{"compound": "gas-phase dissociative electron attachment e⁻ + TaCl4(OSiMe3) → TaCl3(OSiMe3)⁻ + Cl", "method": "B2GP-PLYP-D3(BJ)//ωB97X-D3(BJ)", "remark": "not checked against measurements", "thermochemical threshold E_th(0 K) [eV]": 2.53}